First-principles data

YScTa2O8 in P2, monoclinic by DFT-PBEsol (remark: doubtful) => hole effective mass mh* harmonically averaged over directions 2.857 m0